Computed values

Crystal & Symmetry & System & Method & Result \\
\hline
Ni2B & Fm-3m & (110) surface, no spin & DFT-r2SCAN & surface energy per unit area 2.32 J m⁻² \\
tetragonal CdIn$_{2}$GeN$_{4}$ & I$\bar{4}$2m, No. 121 & - & DFT-HSE06 & computed electronic band gap 1.19 eV \\